Simulation summary

CoNi₂CuAl₄ (Pmmm) by HSE06 hybrid DFT → formation energy per atom -0.5 eV atom⁻¹
Lu₂SiSe (P4/mmm) by MS2 (remark: doubtful: it includes the strain energy of another functional's geometry) → formation energy per atom -1.2 eV atom⁻¹